Relaxed structures from a DFT study of interstitial H near the interface of SiO2 on the polar faces of Al0.25Ga0.75N

They can include metastable forms and reference structures, such as a clean host or a free molecule. Learned potentials proposed many of the starting structures, and made any amorphous part.

A periodic cell (Al40Ga118H13N150O146Si66, charge -1), relaxed in HSE06:
533
Lattice="11.0371 11.4701 0 -11.9201 11.4701 0 0.8757 -0.6175 24.9292" pbc="T T T"
N -9.179 8.844 0.449
N -3.008 7.176 0.546
N 2.3 8.833 0.466
N -3.416 18.656 0.457
N -6.857 11.071 0.609
N 4.629 11.066 0.585
N -2.078 4.16 0.7
N 3.298 5.721 0.72
N 0.155 6.443 0.722
N -6.072 7.943 0.715
N 5.429 7.94 0.679
N -2.508 15.626 0.675
N -5.675 16.368 0.729
N 2.855 17.183 0.729
N -0.273 17.913 0.711
N 7.79 10.332 0.838
N 5.791 16.362 0.765
N -1.157 21.041 0.837
N -1.101 1.138 0.93
N 1.038 3.4 0.855
N -0.728 9.559 0.867
N -3.694 10.332 0.885
N -10.033 11.894 0.872
N 1.441 11.88 0.896
N -1.543 12.6 0.938
N -4.688 13.379 0.868
N 6.786 13.379 0.874
N -7.777 14.17 0.948
N 0.6 14.858 0.858
N 3.696 14.159 0.962
Ga -7.393 9.31 1.236
Ga 4.102 9.305 1.217
Ga -3.882 16.884 1.226
Ga -1.616 19.188 1.22
Ga -3.455 5.398 1.283
Ga 1.92 7.03 1.276
Ga -1.188 7.71 1.26
Ga -4.271 8.522 1.343
Ga 7.23 8.518 1.288
Al -10.418 10.072 1.279
Al 1.051 10.061 1.299
Ga 6.354 11.559 1.348
Ga -8.172 12.328 1.324
Ga 3.31 12.314 1.323
Ga -0.757 16.167 1.34
Ga 1.486 18.508 1.271
Ga -2.462 2.394 1.414
Ga 2.795 3.977 1.424
Ga -0.324 4.698 1.354
Al 5.027 6.179 1.364
Al 9.495 10.86 1.429
Ga -5.128 11.566 1.368
Ga -2.899 13.866 1.408
Ga 2.354 15.439 1.437
Al 4.576 17.645 1.393
Al 0.597 1.662 1.46
Al -1.986 10.856 1.462
Al 0.155 13.123 1.473
Ga -6.002 14.649 1.49
Ga 5.469 14.638 1.516
N -1.191 7.725 3.231
N 7.182 8.49 3.235
N -7.357 9.235 3.23
N 4.126 9.235 3.215
N 1.117 9.984 3.211
N -3.862 16.924 3.215
N -1.623 19.196 3.197
N 0.681 21.46 3.193
N 0.644 1.655 3.319
N -0.295 4.699 3.294
N -3.431 5.451 3.262
N 5.026 6.226 3.263
N 1.987 7.022 3.253
N -4.308 8.489 3.281
N -2.016 10.797 3.329
N 9.466 10.803 3.298
N -5.131 11.565 3.311
N 6.35 11.567 3.295
N -8.176 12.334 3.287
N 3.302 12.327 3.294
N 0.202 13.116 3.331
N -2.927 13.879 3.348
N -0.73 16.161 3.282
N 4.58 17.692 3.289
N 1.551 18.488 3.254
N 2.825 4.007 3.354
N 8.55 13.882 3.352
N -5.991 14.681 3.398
N 5.484 14.678 3.423
N 2.385 15.469 3.367
Ga -1.117 20.978 3.85
Ga -1.136 1.131 3.926
Ga 1.048 3.447 3.945
Ga -2.069 4.213 3.939
Al 3.279 5.761 3.898
Ga 0.185 6.49 3.886
Ga -2.95 7.225 3.912
Al -6.043 7.992 3.879
Al 5.447 7.997 3.85
Al 2.406 8.765 3.884
Ga -0.675 9.503 3.882
Ga -3.803 10.28 3.928
Ga 7.683 10.283 3.896
Ga -6.89 11.028 3.923
Ga 4.597 11.027 3.922
Ga -9.954 11.806 3.87
Ga 1.527 11.797 3.886
Ga -1.576 12.598 3.938
Ga -7.778 14.136 3.937
Ga -2.509 15.685 3.916
Al 5.893 16.447 3.937
Al -5.576 16.452 3.895
Al 2.838 17.222 3.915
Ga -0.256 17.954 3.865
Ga -3.383 18.696 3.869
Al 1.959 20.234 3.883
Ga 6.79 13.348 3.974
Ga -4.691 13.351 3.965
Ga 3.7 14.125 3.958
Ga 0.608 14.907 3.952
N 3.257 5.775 5.793
N -6.037 8.028 5.783
N 5.456 8.037 5.758
N 2.441 8.752 5.803
N -0.667 9.516 5.825
N 7.664 10.322 5.844
N -9.953 11.82 5.809
N 1.529 11.807 5.828
N -5.556 16.443 5.783
N 5.911 16.444 5.827
N 2.821 17.227 5.813
N -0.218 17.92 5.833
N -3.356 18.716 5.815
N 1.991 20.213 5.805
N -1.111 20.99 5.793
N 1.024 3.462 5.871
N -2.005 4.224 5.879
N 0.224 6.469 5.853
N -2.926 7.25 5.859
N -3.827 10.312 5.878
N -6.853 11.013 5.88
N 4.639 11.018 5.883
N -1.567 12.585 5.866
N 9.911 12.595 5.855
N -4.698 13.312 5.895
N 6.788 13.317 5.904
N -7.775 14.131 5.87
N 3.706 14.12 5.893
N 0.587 14.91 5.879
N -2.445 15.685 5.859
Ga 2.815 3.978 6.437
Al 1.965 7.007 6.431
Al -7.307 9.258 6.449
Al 4.179 9.263 6.44
Ga 9.467 10.793 6.436
Ga -2.906 13.868 6.45
Al -0.702 16.167 6.444
Al 1.519 18.456 6.417
Ga -1.576 19.215 6.432
Ga 0.647 21.512 6.443
Ga 0.65 1.638 6.461
Al -0.262 4.719 6.455
Ga -3.37 5.466 6.529
Ga 5.046 6.245 6.455
Ga -1.143 7.747 6.475
Ga -4.277 8.509 6.502
Ga 7.23 8.521 6.456
Ga 1.097 10.031 6.479
Ga -2.016 10.783 6.452
Al -5.126 11.56 6.48
Al 6.372 11.563 6.479
Ga -8.192 12.322 6.465
Ga 3.287 12.311 6.486
Ga 0.211 13.087 6.482
Ga 8.577 13.875 6.469
Ga -5.991 14.664 6.47
Ga 5.491 14.655 6.501
Ga 2.372 15.429 6.459
Ga -3.808 16.937 6.491
Ga 4.599 17.72 6.508
N -0.254 4.711 8.332
N 1.983 7.009 8.337
N 4.241 9.241 8.347
N -0.691 16.134 8.324
N 1.534 18.435 8.318
N 0.703 1.61 8.393
N 2.863 3.95 8.36
N 5.111 6.228 8.422
N -1.164 7.772 8.414
N 7.226 8.494 8.405
N -7.26 9.234 8.357
N -10.364 10.108 8.401
N 1.121 10.086 8.442
N -2.003 10.768 8.379
N 9.492 10.785 8.361
N -5.126 11.578 8.37
N 6.396 11.584 8.37
N -8.206 12.369 8.409
N 3.272 12.351 8.435
N 0.256 13.035 8.423
N -2.903 13.849 8.364
N 8.587 13.867 8.385
N -6.012 14.699 8.419
N 2.413 15.387 8.39
N -3.842 16.908 8.439
N -1.581 19.235 8.368
N -3.409 5.443 8.475
N -6.378 6.245 8.495
N -4.311 8.481 8.46
N 5.473 14.689 8.455
Al 3.719 14.14 8.943
Al -7.767 14.162 8.914
Ga -0.274 17.929 8.928
Ga 1.983 20.239 8.902
Ga 1.081 3.438 8.997
Ga -2.01 4.179 9.027
Ga 3.322 5.718 9.011
Ga 0.18 6.496 8.972
Al 5.517 7.978 9.024
Ga 2.46 8.793 8.986
Ga -3.784 10.282 8.992
Ga 7.733 10.29 9.019
Ga -6.888 11.048 9.016
Ga 4.638 11.062 8.999
Al -9.921 11.864 9.019
Ga -1.568 12.567 8.971
Ga 9.931 12.582 8.982
Ga -4.677 13.38 9.003
Ga 6.828 13.376 9.048
Ga 0.634 14.852 9.03
Ga -2.461 15.63 8.994
Ga 2.877 17.153 9.027
Ga -1.106 21.012 9.041
Ga -2.929 7.239 9.108
Ga -0.661 9.538 9.085
Al 1.563 11.824 9.088
Al -5.56 16.421 9.105
Al 5.915 16.419 9.146
Ga -3.337 18.701 9.053
Al -6.021 8.008 9.155
N -7.799 14.209 10.744
N 3.694 14.179 10.775
N 1.964 20.17 10.843
N -1.074 1.143 10.862
N 1.063 3.412 10.916
N -1.984 4.13 10.933
N 0.245 6.554 10.898
N 5.515 7.986 10.92
N -3.757 10.289 10.906
N 7.798 10.279 10.943
N -1.579 12.584 10.87
N -2.439 15.562 10.898
N -0.222 17.938 10.852
N 3.268 5.772 10.977
N -2.919 7.234 11.04
N 2.531 8.762 10.969
N -0.631 9.577 11.043
N -6.921 11.029 10.992
N 4.652 11.045 10.963
N 1.6 11.836 11.038
N -9.886 11.881 10.968
N -4.636 13.384 10.951
N 6.885 13.374 11.013
N 0.599 14.772 10.969
N 2.806 17.192 11.005
N -3.282 18.677 10.987
N -1.043 21.025 10.996
N -6.103 8.071 11.143
N -5.564 16.393 11.075
N 5.898 16.389 11.107
Al 1.97 7.027 11.246
Al 1.488 18.43 11.16
Ga -10.293 10.066 11.445
Al 0.641 1.659 11.504
Ga -0.225 4.724 11.542
Al 4.284 9.276 11.461
Ga -2.013 10.823 11.521
Ga -5.101 11.579 11.485
Ga 3.421 12.442 11.508
Ga -8.082 12.487 11.5
Al -2.865 13.834 11.527
Ga -6.072 14.548 11.544
Ga -0.678 16.128 11.504
Al -2.359 2.375 11.568
Ga 2.808 3.944 11.606
Ga 7.325 8.485 11.563
Ga 9.547 10.854 11.646
Ga 6.474 11.569 11.577
Al 0.155 13.005 11.559
Ga 5.422 14.527 11.575
Ga 2.355 15.352 11.632
Ga -3.711 16.863 11.618
Ga -3.287 5.4 11.661
Ga -4.228 8.537 11.676
Al -7.493 9.342 11.673
Ga 1.161 10.029 11.71
Ga -1.51 19.213 11.697
Ga 5.033 6.233 11.754
Ga -1.118 7.762 11.75
Ga 4.561 17.68 11.817
O -6.892 13.441 13
O 4.6 13.364 13.021
H 2.877 3.878 13.128
H 4.788 9.35 13.131
O -8.631 9.681 13.137
O 0.51 1.531 13.199
O -0.197 12.483 13.183
O -2.619 13.607 13.223
O 8.938 13.586 13.242
H 2.417 15.273 13.155
H -1.362 19.306 13.224
O -0.177 5.221 13.279
H -1.074 7.866 13.274
O 6.468 11.196 13.349
O -4.994 11.412 13.258
O -0.547 16.536 13.257
O -3.237 16.676 13.342
O -2.866 5.198 13.399
O 7.143 8.56 13.398
O -3.966 8.936 13.446
O 1.427 9.443 13.419
O 9.752 11.08 13.448
O 4.879 6.205 13.588
O -2.388 11.049 13.662
O 4.486 17.52 13.652
Si -0.937 1.149 13.848
Si 6.202 9.733 13.885
Si -1.628 12.56 13.925
Si -3.972 10.438 13.997
Si -1.479 5.246 14.214
Si -1.86 16.642 14.165
O 3.215 7.873 14.644
Si -6.79 13.732 14.614
Si 4.652 13.654 14.637
Si -8.422 9.231 14.721
Si 2.32 9.23 14.723
O 2.758 19.104 14.748
O -5.584 14.838 14.754
O 5.805 14.806 14.791
Si 4.034 6.489 14.933
O 3.296 10.535 14.857
O -7.004 9.902 15.047
Si 3.642 17.768 15.003
O 3.172 14.095 15.122
O -8.234 14.26 15.106
O -1.848 17.956 15.141
O 2.92 5.319 15.187
O -1.563 6.57 15.195
O -1.826 15.423 15.223
O 2.514 16.616 15.247
O -1.345 4.033 15.263
O -0.763 1.459 15.442
O 5.725 9.792 15.414
O -4.505 10.564 15.528
O -6.436 12.445 15.51
O 5.023 12.37 15.548
O -1.353 12.886 15.482
O 1.122 3.33 15.731
O 0.634 14.669 15.728
Si 2.65 3.833 15.786
O -9.583 9.591 15.801
Si 4.549 10.855 15.829
Si 2.176 15.149 15.833
O -4.218 17.005 15.84
O -3.875 5.535 15.906
Si -6.064 10.918 15.868
Si -0.431 2.946 15.998
Si -0.931 14.373 16.023
O 1.494 9.144 16.085
Si -4.871 15.513 16.051
Si 6.569 15.479 16.062
Si -3.025 18.081 16.22
Si -2.699 6.619 16.323
O 4.942 6.616 16.32
O -6.512 6.474 16.394
O 8.573 8.205 16.388
O -1.044 21.086 16.511
O -3.102 8.185 16.63
O 7.637 14.444 16.663
O -3.889 14.435 16.758
O -0.882 9.637 16.862
O -6.08 15.76 17.102
Si 0.466 20.875 17.089
Si 9.406 9.364 17.165
O 5.407 15.631 17.186
O 2.983 3.869 17.347
Si 0.615 9.282 17.394
O -6.435 10.627 17.403
O 4.162 10.59 17.357
O 8.46 10.672 17.364
O 2.486 15.172 17.401
Si -2.339 9.327 17.5
O -0.931 2.97 17.563
Si 5.495 5.781 17.628
O -1.399 14.466 17.583
Si 5.062 17.119 17.718
O -2.533 17.62 17.695
O -2.139 6.108 17.758
O -3.21 10.662 17.805
O 0.588 19.419 17.848
Si -2.496 2.878 18.007
Si -2.952 14.394 18.089
O 0.7 7.876 18.21
O -10.191 10.552 18.195
O 6.843 6.281 18.438
O 1.184 10.478 18.354
O -4.655 6.154 18.564
Si 3.072 4.613 18.747
O 4.331 5.64 18.739
Si 7.82 11.396 18.689
O 8.235 12.943 18.72
O -2.121 20.4 18.686
Si 4.655 10.983 18.847
O 6.234 11.223 18.752
Si 2.562 16.016 18.755
O 3.861 16.985 18.783
Si -6.636 11.067 18.935
O -3.128 13.036 18.931
O 1.277 16.995 18.888
Si -3.576 17.235 18.87
O -2.971 4.046 19.046
O 1.747 5.498 19.02
Si -3.132 5.66 18.954
O -1.937 8.838 18.995
O -7.597 12.371 19.018
O -3.434 15.624 19.044
Si -3.627 11.52 19.131
O 3.932 12.386 19.222
Si 0.867 18.531 19.198
Si 1.249 6.973 19.436
O -5.191 11.54 19.432
Si -10.399 11.069 19.731
O 3.277 3.401 19.785
O 4.291 9.729 19.821
O -7.189 9.78 19.768
Si 1.057 11.02 19.882
O 2.701 14.856 19.862
O 2.119 19.223 19.95
O 2.002 1.12 20.017
Si 9.785 9.841 20.028
O 8.42 10.687 20.023
O 2.516 7.734 20.09
O 10.997 10.906 20.098
O 1.521 12.555 20.098
Si -8.445 13.297 20.054
Si 2.977 13.298 20.171
O -3.089 17.95 20.227
O -0.421 18.403 20.197
O -2.633 6.339 20.334
Si -1.73 9.776 20.306
O -0.47 10.78 20.313
O -2.977 10.784 20.425
O 0.037 6.729 20.492
Si -8.342 9.078 20.67
Si 3.15 9.058 20.759
O -9.557 10.143 20.758
O 1.977 10.16 20.887
Si -1.82 18.618 20.976
Si -1.403 7.02 21.137
O -2.037 20.209 21.19
O -1.575 8.612 21.395
O -7.608 13.314 21.436
O 3.775 13.381 21.574
O -6.175 11.196 22.126
O 5.349 11.26 22.068
O -7.908 8.64 22.179
O 3.602 8.657 22.271
O -1.864 17.969 22.493
Si -6.7 12.635 22.567
Si 4.759 12.643 22.603
O -1.464 6.406 22.655
O 5.348 4.208 23.223
O -5.38 8.643 23.185
O 6.13 8.654 23.161
O 4.916 15.711 23.219
O -0.007 4.273 23.299
O 1.537 7.309 23.288
O -5.495 13.424 23.317
O -0.464 15.792 23.273
O 1.094 18.798 23.274
O -1.28 1.919 23.398
O -2.718 4.082 23.412
O 2.756 4.715 23.353
O -4.124 6.251 23.45
O 7.395 6.272 23.384
O -1.684 13.394 23.374
O 5.94 13.434 23.384
O -3.142 15.562 23.377
O 2.312 16.175 23.356
O 1.546 0.88 23.512
O 4.678 6.622 23.549
Ga 6.016 10.398 23.504
O 1.112 12.332 23.527
Si 2.258 19.852 23.542
O -2.804 8.324 23.65
O 8.721 8.35 23.56
Si 2.682 8.37 23.592
O -1.162 10.337 23.641
Ga -5.474 10.383 23.555
O 10.339 10.352 23.62
O -3.728 10.903 23.612
O 7.763 10.919 23.567
O 4.197 18.107 23.572
Si -2.969 18.236 23.647
Ga 1.184 5.564 23.696
O 1.982 9.847 23.729
O -9.433 9.881 23.678
O -7.81 12.184 23.735
Ga -4.907 15.188 23.704
Ga 6.558 15.198 23.744
Ga 0.754 17.05 23.687
Si -1.28 3.462 23.813
Si -2.578 6.74 23.76
Si 6.149 7.252 23.834
O 3.693 12.073 23.761
Si -1.706 14.937 23.789
Ga -0.197 0.595 23.88
Si 4.206 5.089 23.85
Si -5.362 7.249 23.872
Ga -0.638 12.049 23.889
Si 3.758 16.559 23.859
Si -2.628 9.854 24.049
Si 8.866 9.87 23.999
Si -9.195 11.434 24.046
Si 2.272 11.396 24.072
H -0.333 20.521 24.747
H 1.937 2.766 24.761
H 0.095 9.037 24.777
H -3.843 12.719 24.774
H 7.63 12.738 24.78
H 1.508 14.217 24.765
H -6.821 13.58 24.864
H 4.683 13.576 24.88
